[r2SCAN+rVV10] clean Si(001)-(2×1) surface, band of the bend of GeH bonded to three Si (2 modes per cell) at the reacting site after the step H2O(g) → OH* + H* (at the two atoms of one dimer (bare Si and bare Ge)), 2.4 nm² cell (remark: the product may have lower forms): lower end of the band's harmonic frequency range = 545 cm-1, ω_harm (highest mode of the band) = 572 cm-1
[r2SCAN+rVV10] OH-terminated α-cristobalite SiO2(101) with 4.9 single Si-OH groups per nm², band of the C-H stretch of CH bonded to two C and Hf (5 modes per cell) at the reacting site after the step O-Hf(C5H5)(NMe2)(OH)* + H2O → O-Hf(C5H5)(OH)2* + HNMe2 (earlier: HfCp(NMe2)3 binds at O-H and loses NMe2 as HNMe2, then H2O replaces the grafted group's NMe2 with OH, releasing HNMe2), 1.6 nm² cell (remark: such values missed their lab check in r2SCAN+rVV10; the product may have lower forms): lower end of the band's harmonic frequency range = 3196 cm-1, ω_harm (highest mode of the band) = 3228 cm-1
[r2SCAN+rVV10] bare Ru(0001), band of the rock of CH3 bonded to C (mixed with the twist of CH2 bonded to C and Zn; wag of CH2 bonded to C and Zn; the 4th highest in wavenumber of 4 such; 2 modes per cell) at the reacting site after the step ZnEt2 → ZnEt* + Et*, 1.0 nm² cell (remark: such values missed their lab check in r2SCAN+rVV10; the product may have lower forms): lower end of the band's harmonic frequency range = 904 cm-1, ω_harm (highest mode of the band) = 936 cm-1